DFT results

CaNbRh (P4/nmm), point defect Zr_{Ca}, 1-in-8 replacement by SOGGA => density of states within about 0.4 eV of the Fermi level 0.757 states/eV per atom
TaMoCo5Al (Amm2), neutral point defect H_{i}, 32-atom supercell by BEEF-vdW (remark: doubtful: the cells may be in different spin or electronic states, so their differences needn't come from the stated change) => density of states within about 0.4 eV of the Fermi level 0.854 states/eV per atom
TiMo3Te8 (Pmm2), point defect I_{Te} (site 3 of 4), 1-in-16 replacement by r2SCAN+rVV10 => density of states within about 0.4 eV of the Fermi level 0.346 states/eV per atom
Ag3AsO4 (silver arsenate) (P-43n), point defect Mn_{Ag}, 1-in-12 replacement by r²SCAN => density of states within about 0.4 eV of the Fermi level 0.051 states/eV per atom, spin polarisation near the Fermi level -0.82 %, net spin moment of the cell 4.996 μB, largest spin moment on one atom 4.260 μB
CuS2 (R-3m) by HSE06 => density of states within about 0.4 eV of the Fermi level 0.334 states/eV per atom
Pd2Ge (I4/mmm) by r²SCAN => density of states within about 0.4 eV of the Fermi level 0.347 states/eV per atom
Hf2GaC (R3m), neutral Hf-on-Ga antisite, 28-atom cell by MS1 => density of states within about 0.4 eV of the Fermi level 0.455 states/eV per atom
NbIr (Pmma), (001)-oriented surface, film 14.5 angstroms in thickness by HISS => density of states within about 0.4 eV of the Fermi level 0.698 states/eV per atom
Sr3Cu2Zn2As4 (P-3m1) by HSE12 => density of states within about 0.4 eV of the Fermi level 0.004 states/eV per atom
Sr3Mg9Zn2 (Immm) by AM05 => density of states within about 0.4 eV of the Fermi level 0.598 states/eV per atom
In2Sb2Ga2Te9 (C2/m) by r2SCAN+rVV10 => density of states within about 0.4 eV of the Fermi level 0.295 states/eV per atom
ZrGaAl2 (I4/mmm), neutral point defect V_{Al}, 36-atom supercell by PBEsol+SOC => density of states within about 0.4 eV of the Fermi level 0.409 states/eV per atom